Cd7Se5Te2 (I-4m2, #119), neutral Cd vacancy (V_{Cd}) (site 4 of 4), 28-atom host supercell, chemical potentials taken from the elemental phases by HSE06 (remark: doubtful: it includes the strain energy of another functional's geometry) => defect formation energy 2.62 eV
Ti5TaIr2 (P-4m2), neutral Ti vacancy (site 2 of 2), 32-atom cell, from the pure elements by r²SCAN+SOC (remark: doubtful: it includes the strain energy of another functional's geometry) => defect formation energy 2.74 eV
ZrMoZn4 (F-43m, #216), neutral Zn on the Zr site (Zn_{Zr}), 24-atom host supercell, chemical potentials taken from the elemental phases by LDA (remark: doubtful: it includes the strain energy of another functional's geometry) => defect formation energy 3.10 eV
Sc4BiAsSe2 (P2/m), neutral As vacancy, 32-atom cell, from the pure elements by SevenNet-l3i5 (machine-learned potential) => defect formation energy 3.48 eV
Ca4Sn3GeN8 (R-3m), neutral Ca vacancy (site 2 of 2), 32-atom cell, from the pure elements by HSE06 (remark: doubtful: it includes the strain energy of another functional's geometry) => defect formation energy 6.58 eV
Zn6S3Se2Te (Cm, #8), neutral Te on the S site (Te_{S}) (site 1 of 3), 36-atom host supercell, chemical potentials taken from the elemental phases by SevenNet-0 (machine-learned potential) => defect formation energy 0.81 eV
ordered Sc2AsSe0.5S0.5 (P2/m, #10), neutral N interstitial defect (N_{i}), 32-atom host supercell, chemical potentials taken from the elemental phases by HSE06 (remark: doubtful: it includes the strain energy of another functional's geometry) => defect formation energy 0.68 eV
Ga2MnWO8 (Cmmm, #65), neutral O vacancy (V_{O}) (next to 2 Ga and 1 W), 24-atom host supercell, chemical potentials taken from the elemental phases by r²SCAN => defect formation energy 4.00 eV
Fe5Rh (P-3m1, #164), neutral Rh vacancy (V_{Rh}), Fe-rich limit, 36-atom supercell by MS0 (remark: doubtful: it includes the strain energy of another functional's geometry) => defect formation energy 2.08 eV
Mg2IrAl3 (R-3m, #166), neutral Ir vacancy (V_{Ir}), 24-atom host supercell, chemical potentials taken from the elemental phases by r²SCAN+SOC (remark: doubtful: it includes the strain energy of another functional's geometry) => defect formation energy 2.61 eV
ordered W0.4Mo0.6S1.8Se0.2, neutral S vacancy (V_{S}) (site 8 of 9) in a sheet, 30-atom host supercell, chemical potentials taken from the elemental phases by PET-OMat-S (machine-learned potential) => defect formation energy 2.93 eV
K2Mn3S4 (P2/c, #13), neutral S vacancy (V_{S}) (site 2 of 2), 36-atom host supercell, chemical potentials taken from the elemental phases by r²SCAN (remark: not the ground state) => defect formation energy 3.82 eV
ordered NaNbSe1.5S0.5 (P3m1, #156), neutral native S interstitial (S_{i}), 32-atom host supercell, chemical potentials taken from the elemental phases by rev-vdW-DF2 (remark: doubtful: it includes the strain energy of another functional's geometry) => defect formation energy 1.79 eV
Cu2GaAlO4 (Pmma), neutral Ga vacancy, 32-atom cell, from the pure elements by PBEsol => defect formation energy 6.59 eV
Y2HfN3 (P-3m1, #164), neutral Y on the Hf site (Y_{Hf}), 24-atom host supercell, chemical potentials taken from the elemental phases by MACE-MPA-0 (machine-learned potential) => defect formation energy 0.10 eV
Ta5WMo6 (Immm, #71), neutral N interstitial defect (N_{i}), 24-atom host supercell, chemical potentials taken from the elemental phases by r²SCAN => defect formation energy -0.79 eV
CdSn4Te5 (I4/mmm), neutral Cd-on-Te antisite (next to 4 Cd and 2 Sn), 50-atom cell, from the pure elements by MACE-MPA-0 (machine-learned potential) => defect formation energy 1.07 eV
SnTeS4, neutral Te vacancy (V_{Te}) in a sheet, 36-atom host supercell, chemical potentials taken from the elemental phases by LDA (remark: doubtful: it includes the strain energy of another functional's geometry) => defect formation energy 3.87 eV
Zn6S3SeTe2 (Cm, #8), neutral S vacancy (V_{S}) (site 1 of 3), 24-atom host supercell, chemical potentials taken from the elemental phases by WC (remark: doubtful: it includes the strain energy of another functional's geometry) => defect formation energy 3.58 eV
Mo3VTe8 (P-6m2), neutral Te vacancy (site 3 of 4), 36-atom cell, from the pure elements by r²SCAN (remark: doubtful: it includes the strain energy of another functional's geometry) => defect formation energy 1.78 eV
Sr2Bi2O5 (P21/c, #14), neutral Bi on the Sr site (Bi_{Sr}), 36-atom host supercell, chemical potentials taken from the elemental phases by r²SCAN => defect formation energy 5.97 eV
Pt7PdGe3Si5 (Pm), neutral Ge vacancy (next to 2 Ge, 2 Pd and 4 Pt), 32-atom cell, from the pure elements by HSE06 (remark: doubtful: it includes the strain energy of another functional's geometry) => defect formation energy 0.71 eV
La3YIn4 (P4/mmm, #123), neutral In on the La site (In_{La}) (8-fold site), 32-atom host supercell, chemical potentials taken from the elemental phases by OFR2 (remark: doubtful: it includes the strain energy of another functional's geometry) => defect formation energy 1.13 eV
Ti4TaV3Si8 (Pmm2), neutral Ti vacancy (site 3 of 4), 32-atom cell, from the pure elements by r²SCAN => defect formation energy 1.93 eV